Sc₄SrZn₅ [P4/mmm, #123], (110) face, 9.6 Å film by PET-OMat-S (machine-learned potential) -> surface formation energy 0.89 J m⁻²
ScRh2Si2 [I4/mmm], (100) surface, 5.9 Å film by DFT (r2SCAN) -> calculated VBM–CBM gap 0.00 eV